formula, method, remark, Ta-O separation at the saddle point for the dissociating bond [angstrom], "absolute value of the transition-state imaginary frequency, frozen slab [cm⁻¹]", net Bader charge of the adsorbate at the transition state [e], ΔZPE‡ (forward) [eV]
the reaction Ta(CH3O)4(NH3)* → Ta(CH3O)3(NH3)* + CH3O* on N-terminated ε-TaN(10-11), rev-vdW-DF2, "the barrier may be too low, as DFT didn't follow the whole path", 2.76, 116, -0.32, -0.04